Simulation summary

LaPdZnGe2 (I-4m2), neutral V_Ge center, vs. pure elements, 25 atoms/cell / rev-vdW-DF2 (remark: doubtful: it includes the strain energy of another functional's geometry) / E_form 1.23 eV
Pt4SSe7 (P3m1), neutral H_i center, vs. pure elements, 36 atoms/cell / rVV10 / E_form 0.58 eV
Hg3Zn5S4Te4 (Pm), neutral Hg vacancy (next to 4 S), 32-atom cell, from the pure elements / rev-vdW-DF2 (remark: doubtful: it includes the strain energy of another functional's geometry) / E_form 1.29 eV
Bi4As2S3 (P-3m1), neutral As_Bi center (3-fold site), vs. pure elements, 36 atoms/cell / r²SCAN+D3(BJ) / E_form 0.82 eV
Ba8Rh3Ag (R-3m), neutral Rh vacancy, 24-atom cell, from the pure elements / BEEF-vdW (remark: doubtful: it includes the strain energy of another functional's geometry) / E_form 0.51 eV
TiRu3Al2 (P4/mmm), neutral Al_Ti center, vs. pure elements, 24 atoms/cell / rMS-RPBEl (remark: doubtful: it includes the strain energy of another functional's geometry) / E_form 0.21 eV
Ga4N2PAs (Pm), neutral Ga_As center, vs. pure elements, 32 atoms/cell / PBEsol+D3(BJ) (remark: doubtful: it includes the strain energy of another functional's geometry) / E_form 1.02 eV
SrAsH (R3m), neutral H_i center, vs. pure elements, 36 atoms/cell / rMS-RPBEl (remark: doubtful: it includes the strain energy of another functional's geometry) / E_form 1.43 eV
Ba3Fe3Si2TaO14 (P321), neutral Fe_i center, vs. pure elements, 46 atoms/cell / BEEF-vdW (remark: not the ground state; doubtful: it includes the strain energy of another functional's geometry) / E_form 1.36 eV
Ti6IrPd (Pm-3), neutral V_Pd center, vs. pure elements, 32 atoms/cell / DFT-HSE06 (remark: doubtful: it includes the strain energy of another functional's geometry) / E_form 4.14 eV
ScTiPd2 (P4/mmm), neutral Sc_Pd center, vs. pure elements, 32 atoms/cell / DFT-r2SCAN / E_form 2.10 eV
Fe4Co3Ni3 (Pm), neutral V_Fe center (next to 2 Co, 6 Fe and 4 Ni), vs. pure elements, 40 atoms/cell / DFT-PBEsol (remark: doubtful) / E_form 1.98 eV
Y4FeGa12 (Im-3m), neutral Y_i center, vs. pure elements, 34 atoms/cell / SevenNet-0 (machine-learned potential) / E_form 0.71 eV
InGa2Al3P6 (P3m1), neutral P vacancy (next to 3 Al and 1 Ga), 48-atom cell, from the pure elements / SevenNet-l3i5 (machine-learned potential) / E_form 3.66 eV
KNa2PO3S (Cm), neutral O vacancy (site 2 of 2), 32-atom cell, from the pure elements / DFT-PBEsol / E_form 4.62 eV
Cs4Cl3Br (I4/mmm), neutral V_Cl center (site 1 of 2), vs. pure elements, 32 atoms/cell / DFT-PBEsol / E_form 4.37 eV
Ca6Zn5Ga (Cmmm), neutral V_Ca center (next to 1 Ga and 7 Zn), vs. pure elements, 36 atoms/cell / DFT-r2SCAN / E_form 1.58 eV
WPd12Sn3 (P4/mmm), neutral Pd vacancy (site 5 of 5), 32-atom cell, from the pure elements / DFT-HSE06 (remark: doubtful: it includes the strain energy of another functional's geometry) / E_form 1.39 eV
Mg3Pd2Ag3 (P-62m), neutral H_i center, vs. pure elements, 24 atoms/cell / DFT-r2SCAN / E_form 0.18 eV
Mg6ZnAl (P3m1), neutral Zn_Mg center (site 2 of 2), vs. pure elements, 72 atoms/cell / optB88-vdW (remark: doubtful: it includes the strain energy of another functional's geometry) / E_form -0.15 eV
Na2RuF6 (P-31m), neutral Ru_Na center, vs. pure elements, 27 atoms/cell / DFT-PBEsol / E_form 5.77 eV
Y5HfN6 (C2/m), neutral V_Y center (site 3 of 3), vs. pure elements, 36 atoms/cell / DFT-PBEsol / E_form 5.90 eV
La4Te3S (R-3m), neutral V_S center, vs. pure elements, 32 atoms/cell / PET-MAD-S 1.6 (machine-learned potential) / E_form 5.24 eV
Pd5AuIn3 (P63/mcm), neutral V_Pd center (11-fold site), vs. pure elements, 36 atoms/cell / MACE-MPA-0 (machine-learned potential) / E_form 0.55 eV